Calculated properties

compound & system & theory & remark & hydrogenation energy of the interface relative to the stoichiometric one, referenced to H$_2$ at 0 K, uncorrected [eV per H added] \\
\hline
ferroelectric Pca2_1 HfO$_2$(001) film sandwiched between Mo(110) electrodes under short-circuit conditions & 8 cation planes thick, bcc Mo strained to fit the film, abrupt single-domain model, polarization counted from cubic fluorite, with 1/2 H added for each outermost cation at its top interface, polarized away from the top interface & r²SCAN+rVV10 & not checked against measurements; includes any change in the interface's reconstruction & -0.48 \\